First-principles data

With PET-OMat-S+D3(BJ) (machine-learned potential), we obtain for K4ZnSb2 in R-3m, no. 166 a volume per atom of 41 A^3/atom.

Calculations on TaVMo in P4/nmm with MACE-MPA-0 (machine-learned potential) yield a lowest zone-centre optic mode frequency (negative when imaginary) of 78.65 cm^-1.

With PET-OMat-S (machine-learned potential), we obtain for tin substituting for gallium (Sn_Ga) in MoMnGaC in P-3m1, no. 164 (1 in 8) an energy of substitution of 0.7 eV.

Calculations on nitrogen substituting for oxygen (N_O) (next to 2 Ni) in Y2Ni2O7 in Fd-3m, no. 227 (1 in 28) with vdW-DF (remark: doubtful: it includes the strain energy of another functional's geometry) yield an energy of substitution of 3.5 eV.

Calculations on a neutral cobalt vacancy defect (Vac_Co) (site 2 of 3) in Co5CuAl6 in Cmmm, no. 65 (36-atom cell, from the pure elements) with DFT-PBEsol yield an E_form of 1.1 eV.

With HSE12, we obtain for the (110) surface of Ti3FeIr2 in P4/mmm (10.3 Å film) a work function of 4.6 eV.

Calculations on the (100) surface of CaGeO3 perovskite in Pnma (10.6 Å film) with r2SCAN+rVV10 yield a surface formation energy of 1.6 J/m^2.

With DFT-HSE06, we obtain for a (010) slab of SrZrPdTe3 in P2_1/m, no. 11 (4.1 Å film) a theoretical direct gap Eg,dir of 1.478 eV.